Computed values

When the (100) surface of Ni2GeSi in Pmn21 (10.2 Å film) is calculated with WC, the vacuum work function is 4.74 eV.
When a (110) slab of half-Heusler NiZnSb (slab thickness = 4.1 Å) is calculated with DFT-PBE, the vacuum work function is 4.27 eV.
We ran PBE+D3(BJ) on a nanosheet of ScSbSe2Te in R3m (3-layer slab) (remark: doubtful) and found that its vacuum work function is 3.81 eV.
When a (11-20) slab of PtSeTe in P3m1 (slab thickness = 3.9 Å) is calculated with rev-vdW-DF2, the vacuum work function is 4.40 eV.
When a (001) slab of B1 NbC (slab thickness = 11.1 Å) is calculated with DFT-PBEsol, the vacuum work function is 3.78 eV. Experimentally, NbC (Fm-3m) has a work function of 3.8 eV.
We ran DFT-PBEsol on the (0001) surface of rhombohedral Bi in R-3m (7.7 Å film) and found that its vacuum work function is 4.22 eV. Measurements on Bi (R-3m) find a work function of 4.22 eV (photoelectric).
When a (110) slab of WGeSi in I4mm (slab thickness = 6.9 Å) is calculated with DFT-PBE, the vacuum work function is 4.33 eV.
We ran DFT-PBE on a neutral vacant Al site in a sheet of AlN (32-atom supercell) and found that its vacuum work function is 4.98 eV.
When a nanosheet of B2CTe in P3m1 (number of layers: 1) is calculated with DFT-r2SCAN (remark: doubtful), the vacuum work function is 3.01 eV.
We ran DFT-PBEsol on the (010) surface of Ti2HfCN2 in Imm2 (8.7 Å film) and found that its vacuum work function is 3.07 eV.
We ran DFT-PBEsol on a (11-20) slab of delta-WN in P-6m2 (slab thickness = 5.7 Å) and found that its vacuum work function is 4.54 eV. In experiments on WN (phase not stated), the work function is 5 eV (capacitor top electrode material).
We ran AM05 on a (11-20) slab of Cr2CO in P-6m2 (slab thickness = 5.4 Å) (remark: doubtful) and found that its vacuum work function is 4.42 eV.
We ran DFT (LDA) on a nanosheet of TiVSe2Te2 in Pm (2-layer slab) (remark: doubtful) and found that its vacuum work function is 4.83 eV.
We ran DFT-PBEsol on a (010) slab of TiPtSi in Pnma (slab thickness = 7.6 Å) and found that its vacuum work function is 4.73 eV.
When a (100)-oriented film of Nb2Mo3 (~13 Å thick ({211} of the parent cubic lattice), outermost Mo replaced by Re) is calculated with DFT (LDA), the vacuum work function is 4.76 eV.
We ran DFT-PBEsol on a (110) slab of IrCoCdSi in P4mm (slab thickness = 8.0 Å) and found that its vacuum work function is 4.77 eV.
We ran DFT (LDA) on a nanosheet of ordered W0.5Mo0.5Te2 in Pm (number of layers: 1) and found that its vacuum work function is 4.57 eV.
When a (110) slab of BaGe5 in Imma (slab thickness = 6.3 Å) is calculated with WC, the vacuum work function is 3.81 eV.
We ran DFT-PBE on a (10-10) slab of MoNbAs2 in P-3m1 (slab thickness = 5.8 Å) and found that its vacuum work function is 4.57 eV.
When the (11-20) surface of CoAl2 in P-3m1 (4.1 Å film) is calculated with DFT (LDA), the vacuum work function is 4.42 eV.
When the (11-20) surface of PtZnSn2 in P-3m1 (6.6 Å film) is calculated with DFT-PBE, the vacuum work function is 4.44 eV.
When a (110) slab of half-Heusler TiNiSi (slab thickness = 5.9 Å) is calculated with DFT-PBE, the vacuum work function is 4.16 eV.
We ran r²SCAN+D3(BJ)-ATM on a Br atom occupying a Te lattice site in a sheet of Y2Te2Se (1/14 substitution) (remark: doubtful) and found that its vacuum work function is 5.05 eV.
When a (111) film of AuGa2 (about 7 Å thick, with Ge for the outermost Ga) is calculated with DFT-PBE, the vacuum work function is 4.45 eV.
We ran DFT-r2SCAN on a (010) slab of TaWSi4 in Cmmm (slab thickness = 8.0 Å) and found that its vacuum work function is 4.33 eV.
When the (100) surface of PtNiAl2 in Pmn21 (6.2 Å film) is calculated with DFT-PBE, the vacuum work function is 4.68 eV.
We ran DFT-PBEsol on a (010) slab of CoNiGeSi in Pmc2_1 (slab thickness = 5.8 Å) and found that its vacuum work function is 4.38 eV.
When a (100) slab of ordered Zr0.5Ti0.5Si in Pmn2_1 (slab thickness = 5.6 Å) is calculated with DFT (LDA), the vacuum work function is 4.14 eV.
We ran DFT-PBEsol on the (110) surface of CoGe in Pm-3m (12.2 Å film) and found that its vacuum work function is 4.70 eV.
We ran DFT-PBEsol on a Ge atom occupying an In lattice site in a sheet of InS (dopant: Ge, 25%) (remark: doubtful) and found that its vacuum work function is 4.36 eV.
When a (001) slab of FeMoSi2 in P2_1 (slab thickness = 14.0 Å) is calculated with DFT-PBEsol, the vacuum work function is 3.93 eV.
When a (11-20) slab of NiCuAl3 in P3m1 (slab thickness = 4.1 Å) is calculated with DFT-PBE, the vacuum work function is 4.63 eV.